Simulation summary

compound  space group  system  theory  remark  solute–vacancy binding enthalpy at 0 K (positive when the pair is bound) [eV]
Si2Zr  Cmcm, #63  vacancy-mediated lanthanum diffusion, on Si's site, paired with a vacancy of Si, axes c < a < b  r²SCAN  not checked against measurements  2.58
TaN  P-6m2  Pd migration by the vacancy mechanism, on N's site, paired with a vacancy of N  r²SCAN  not checked against measurements; the host rearranges differently round the pair and the lone vacancy  0.94
NV2  P-31m, #162  vacancy-mediated tin diffusion, on V's site, paired with a vacancy of V  r²SCAN  not checked against measurements; the host rearranges differently round the pair and the lone vacancy  1.42
RuAl  Pm-3m  Rh migration by the vacancy mechanism, on Ru's site, paired with a vacancy of Ru  PBEsol on r2SCAN geometries  not checked against measurements  0.05
IrSi  Pnma, #62  vacancy-mediated tin diffusion, on Si's site, paired with a vacancy of Si, axes b < a < c  PBEsol on r2SCAN geometries  not checked against measurements  0.36
Ni2Al3  P-3m1  Ru migration by the vacancy mechanism, on Al's site, paired with a vacancy of Al  optB86b-vdW on r2SCAN geometries  not checked against measurements; the host rearranges differently round the pair and the lone vacancy; in the lowest pair an atom of Ni has filled the Al vacancy and left its own site empty  0.42
NiAl  Pm-3m  Be migration by the vacancy mechanism, on Ni's site, paired with a vacancy of Ni  optB86b-vdW on r2SCAN geometries  not checked against measurements  0.02
CMo  P-6m2, #187  vacancy-mediated sodium diffusion, on Mo's site, paired with a vacancy of Mo  RPBE on r2SCAN geometries  not checked against measurements; the host rearranges differently round the pair and the lone vacancy  1.16
B2Ti  P6/mmm, #191  vacancy-mediated iron diffusion, on Ti's site, paired with a vacancy of Ti  optB86b-vdW on r2SCAN geometries  not checked against measurements; may not be converged with the cell's size  0.11
Al3Ru2  I4/mmm, #139  vacancy-mediated molybdenum diffusion, on Al's site, paired with a vacancy of Al  RPBE on r2SCAN geometries  not checked against measurements  0.20
TaC  Fm-3m  Hf migration by the vacancy mechanism, on Ta's site, paired with a vacancy of Ta  PBEsol on r2SCAN geometries  not checked against measurements  -0.03
Mo3Al  Pm-3n  Sb migration by the vacancy mechanism, starting from Sb on Mo's site and a vacancy of Mo, whose lowest pair has Sb moved to Al's site  optB86b-vdW on r2SCAN geometries  not checked against measurements; the host rearranges differently round the pair and the lone vacancy  1.72
B2Nb  P6/mmm, #191  vacancy-mediated zinc diffusion, on Nb's site, paired with a vacancy of Nb  r²SCAN  not checked against measurements; the ideal crystal is unstable in this method  0.08
ZrC  Fm-3m  Pd migration by the vacancy mechanism, on C's site, paired with a vacancy of C  PBEsol on r2SCAN geometries  not checked against measurements  0.19
Al2Pt  Fm-3m, #225  vacancy-mediated gallium diffusion, on Al's site, paired with a vacancy of Al  PBEsol on r2SCAN geometries  not checked against measurements  0.07
NNb  P-6m2, #187  vacancy-mediated gallium diffusion, on N's site, paired with a vacancy of N  optB86b-vdW on r2SCAN geometries  not checked against measurements  0.49
CTi  Fm-3m, #225  vacancy-mediated lithium diffusion, on Ti's site, paired with a vacancy of Ti  r²SCAN  not checked against measurements  1.83
MoSi2  I4/mmm, #139  vacancy-mediated vanadium diffusion, on Mo's site, paired with a vacancy of Mo  PBEsol on r2SCAN geometries  not checked against measurements; may not be converged with the cell's size  0.01
NbSi2  P6222, #180  vacancy-mediated titanium diffusion, on Nb's site, paired with a vacancy of Nb  PBEsol on r2SCAN geometries  not checked against measurements  0.03
RuSi  Pm-3m, #221  vacancy-mediated tantalum diffusion, on Si's site, paired with a vacancy of Si  PBEsol on r2SCAN geometries  not checked against measurements; may not be converged with the cell's size  0.33
MoP  P-6m2, #187  vacancy-mediated cadmium diffusion, on P's site, paired with a vacancy of P  optB86b-vdW on r2SCAN geometries  not checked against measurements  0.06
C2SiTi3  P63/mmc, #194  vacancy-mediated antimony diffusion, on Si's site, paired with a vacancy of Si  optB86b-vdW on r2SCAN geometries  not checked against measurements  0.11
IrAl  Pm-3m  Mo migration by the vacancy mechanism, on Al's site, paired with a vacancy of Al  optB86b-vdW on r2SCAN geometries  not checked against measurements  0.08
RuTi  Pm-3m  Cd migration by the vacancy mechanism, on Ti's site, paired with a vacancy of Ti  r²SCAN  not checked against measurements; may not be converged with the cell's size  -0.22